Calculated properties

When MnCu5Al intermetallic (space group P4/mmm, no. 123) (using the MnAu5Al cell parameters) is calculated with HSE12, the density of states within about 0.4 eV of the Fermi level is 0.280 states/eV per atom and the largest spin moment on one atom is 4.765 μB.
When the chromium niobium hafnium nitride Cr3NbHf2N6 (space group P3m1, no. 156) (at a pressure of 10 GPa) is calculated with GGA-PBEsol, the change in volume is -3.422 %.
We ran PET-OMat-S (machine-learned potential) on Mo2Ir3Co3 (space group P-6m2) and found that its formation energy is -0.20 eV per atom.
When HfTi3Si2C6 (space group P3m1) (+0.8% uniaxial strain along [11-20]) is calculated with GGA-PBEsol, the computed smallest direct gap is 0.809 eV.